Simulation summary

- H2O2 on clean monoclinic HfO2(-111), adsorbed without dissociation, 0.76/nm²: HSE06-D3//r2SCAN+rVV10 (remark: at best metastable, as a reacted form is lower in r2SCAN+rVV10) adsorption energy (negative if bound) -1.46 eV
- AlNi (Pm-3m), under uniaxial compression along [111], all other stress components relaxed: DFT (r2SCAN) (remark: past the first instability in r2SCAN) true compressive stress (at 12% compressive strain) 68.2 GPa, true compressive stress (at 14% compressive strain) 87.4 GPa, true compressive stress (at 16% compressive strain) 109.4 GPa, true compressive stress (at 18% compressive strain) 134.4 GPa, true compressive stress (at 20% compressive strain) 163.2 GPa, true compressive stress (at 22% compressive strain) 196.5 GPa
- gas-phase reaction CoCp(CO)2 + Si(OH)(NH2)3 → Co(OSi(NH2)3)(CO)2 + CpH, second reactant: a molecular model of a silanol on nitride; surface modeled: silicon nitride: ωB97X-D3(BJ) Co-C distance (reacting bond in the first reactant) 2.06 Å, Co-C Mayer bond order (reacting bond in the first reactant) 2.08, Hirshfeld charge on the Co in the first reactant 0.00 e, H-O distance (reacting bond in the second reactant) 0.96 Å, H-O Mayer bond order (reacting bond in the second reactant) 0.94
- InGaZnO4 (amorphous, quench rate = 3 K/ps), O atom (bonded to 2 In and 1 Ga; 3.35 Å from the defect) at an O vacancy holding one H (charge -1; as H on metal; the missing O was bonded to 2 Ga and 1 Zn; nearest metals Zn at 1.4 Å, Ga at 1.4 Å, Ga at 2.0 Å, Zn at 3.4 Å and Zn at 3.7 Å): HSE06 on r2SCAN geometries (remark: such values missed their lab check; a learned potential made the glass; it may ionize in a larger cell; metals trap two of the electrons, and in HSE06 such forms are almost never as stable as charge +1) quadrupole coupling C_Q of ¹⁷O 3.64 MHz
- Zn-for-Sn substitution in suspended single-layer SnS with puckered (phosphorene-like) structure: rev-vdW-DF2 (remark: an unsure charge correction; such values missed their lab check) transition level above valence band (+2/0) -0.30 eV, transition level below conduction band (+2/0) 1.80 eV, transition level relative to the vacuum level (+2/0) -5.09 eV
- cubic NiP2 (Pa-3): rev-vdW-DF2 shortest Ni-P distance 2.279 Å, shortest P-P distance 2.198 Å
- thermal ALD of Ru on Ru(0001) from Ru(CH2CHCHCH2)(CO)3, then O2, then CH3OH, doses: 10 Pa for 2 s then 100 Pa for 10 s then 100 Pa for 10 s, with 5 s purges: a mean-field microkinetic model on optB88-vdW//rev-vdW-DF2 (worse than guessing on published processes) (remark: this model missed its lab check; the precursor already loosens a ligand as it lands; the model has no sink for the precursor's carbon, so any that stays limits growth; no growth of Ru, with solid C favoured; that may be false, as this functional puts deposition too far uphill) net Ru growth per cycle (100 °C) 0.00 atoms/nm²
- gaseous IrO, name: iridium monoxide: CCSD(T)//ωB97X-D3(BJ) (remark: not checked against measurements; includes a large, rough spin-orbit shift; a ground state's spin is unsure) vertical electron affinity 2.18 eV, adiabatic electron affinity 2.19 eV
- Si-O bond breaking by OH⁻(aq) in SiO2 modeled as a SiF3-OSi(OH)F2 cluster, 3 additional explicit waters, etchant concentration 1 mol/L, associative mechanism, alternative to the lowest-energy path located: ωB97M-V/SMD//B3LYP-D4 (remark: this method missed its lab check; rough, as a constrained structure stands in for a saddle) Gibbs energy barrier at 25 °C (largest rise from the reactants or any minimum reached first) 64.8 kJ/mol
- NH2- and NH-covered beta-phase Si3N4(0001) (6.0 and 6.0 per nm², respectively), C atom (bonded to 3 H and C; one of 4 alike) of intact adsorbed Hf(OEt)4, 0.67 nm⁻² coverage: HSE06 ΔSCF on r2SCAN+rVV10 geometries (remark: its lab check passed, but had no case like this) core-level C 1s binding energy (from the vacuum level of the adsorbate-free surface, calibrated to one measured line) 289.19 eV
- pristine anatase TiO2(101), ordered monolayer of the carboxylic acid C12H24O2 (R-COOH → RCOO* + H*, R = undecyl, H* on a surface anion), molecular coverage 5.17 nm⁻², 2 per periodic cell: BEEF-vdW on rev-vdW-DF2 geometries (remark: not checked against measurements) reaction energy per molecule (from the uncoated surface and the gas, negative if favourable) -1.37 eV
- gas-phase dissociative electron attachment e⁻ + ZnMe(SH) → Zn(SH) + CH3⁻: r2SCAN-D4//ωB97X-D3(BJ) (remark: not checked against measurements) thermochemical threshold energy at 0 K 3.06 eV